DFT results

Within rSCAN, a neutral Sc antisite on the Rh site in cubic perovskite ScRh3B (40-atom host supercell) is found to have an electronic density of states near the Fermi level (within about 0.4 eV) of 0.376 states/eV per atom.

Within MACE-MPA-0 (machine-learned potential), Ag2BiNbO6 (R3) is found to have an enthalpy of formation of -1.3 eV atom⁻¹.

Within r2SCAN, the Hf2N2O (100) surface (C2/m) (t_film = 17.8 Å) is found to have a surface energy per unit area of 1.8 J m⁻².

In the lab, bulk HfO2 (monoclinic, P21/c) shows a band gap of 5.7 eV. Within LAK, the monoclinic hafnium dioxide (001) surface (P2_1/c) (t_film = 7.8 Å) is found to have a calculated electronic band gap of 4.7 eV.

Within r2SCAN, a neutral Cd vacancy (site 4 of 4) in Cd6SSe5 (R3) (24-atom cell) is found to have a mean outward NN displacement Δr around the defect of -0.087 Å and a maximum host-atom displacement of 0.093 Å.

As measured, SbNa3 (hexagonal, Na3As type, P63/mmc) has a band gap of 1.1 eV (n-type). Within PBE, the (110) surface of cubic SbNa3 (Fm-3m) (10.7 Å film) is found to have a calculated electronic band gap of 0.2 eV.

ordered Ba0.25Sr0.75ZrO3 (Pm) was studied in PBE, where its mean Sr–neighbor distance (8 nearest neighbors) equals 2.757 Å and its mean Ba–neighbor distance (8 nearest neighbors) equals 2.844 Å.

A sheet of WMo2S4Se2 (Cm) (2 layers) was studied in LDA (remark: doubtful), where its ionization potential equals 5.4 eV.

Measurements on YSe (Fm-3m) find a = 5.71 Å (rock-salt). Within PBEsol, rock-salt yttrium monoselenide (Fm-3m) is found to have a unit-cell edge length a of 5.683 Å, a volumetric mass density of 6.075 g/cm^3, a ⟨dNN⟩ of 2.841 Å and a mean Y–neighbor distance (6 nearest neighbors) of 2.841 Å.

Cr2MoSi (Ama2) was studied in LDA (remark: doubtful: it includes the strain energy of another functional's geometry), where its enthalpy of formation equals -0.3 eV atom⁻¹.

Within PBEsol, TiVGe2Si2 (F222) (remark: without LO-TO splitting) is found to have a highest phonon wavenumber at q = 0 (without LO–TO splitting) of 374 cm^-1.

NbIrSi (Pnma) was studied in PBEsol, where its enthalpy of formation equals -0.9 eV atom⁻¹.

the wurtzite Si0.5Ge0.5 (11-20) surface (11.9-Å-thick slab passivated with hydrogen) was studied in HSE06@PBE, where its calculated minimum vertical band gap equals 2.185 eV.

Within PBEsol, ordered In0.25Ga0.25Al0.5Sb0.5As0.5 (Pm) is found to have a mean Sb–neighbor distance (4 nearest neighbors) of 2.667 Å and a mean As–neighbor distance (4 nearest neighbors) of 2.544 Å.

GaAl5N5P (P3m1) was studied in r2SCAN, where its electronic density of states near the Fermi level (within about 0.4 eV) equals 0.072 states/eV per atom.

Within PBE+D3(BJ), a two-dimensional structure of Sb2AsClBr2 (Pmn2_1) (1L nanosheet) (remark: doubtful: the cell's symmetry or starting geometry may have kept it from a lower structure) is found to have a cleavage energy Ecl of 0.4 J m⁻².

A neutral O vacancy (site 6 of 8) in ordered Hf0.5Zr0.25Ti0.25O2 (Pm) (24-atom supercell, elemental reference states) was studied in PBE (remark: doubtful), where its energy of formation equals 6.5 eV.

Within LDA, neutral interstitial S in ordered MoS1.5Se0.5 (P3m1) (24-atom supercell, elemental reference states) (remark: doubtful: it includes the strain energy of another functional's geometry) is found to have an energy of formation of 2.3 eV.

Within LDA, Sn incorporated on the In sublattice (site 1 of 7) in ordered In0.875Ga0.125As (Pm) (with 14.3% tin) is found to have a unit-cell edge length a of 7.361 Å, a lattice constant b of 4.279 Å, a unit-cell edge length c of 14.09 Å, an average nearest-neighbor distance at the 4-coordinate dopant site of 2.643 Å and a per-atom volume change ΔV/V0 of 1.778 %.

PtPdSi2 (Pmc2_1) was studied in PBEsol (remark: doubtful: it includes the strain energy of another functional's geometry), where its enthalpy of formation equals -0.7 eV atom⁻¹.

A neutral Ni antisite on the Ge site in ordered Ni3Ge0.5Si0.5 (P4/mmm) (32-atom host supercell) was studied in LDA (remark: doubtful), where its electronic density of states near the Fermi level (within about 0.4 eV) equals 0.802 states/eV per atom and its spin polarisation in the vicinity of the Fermi level equals -10.01 %.

A neutral Ag vacancy (site 5 of 8) in Ag12Sn3Sb (Pmm2) (32-atom host supercell) was studied in r2SCAN, where its mean outward NN displacement Δr around the defect equals -0.035 Å and its maximum host-atom displacement equals 0.081 Å.

Within PBEsol, TiSiN2O (Cm) is found to have a hole effective mass mh* harmonically averaged over directions of 1.345 m_e.

Within PBE+D2, the cadmium metavanadate (010) surface (C2/m) (t_film = 3.6 Å) is found to have a calculated minimum vertical band gap of 2.579 eV.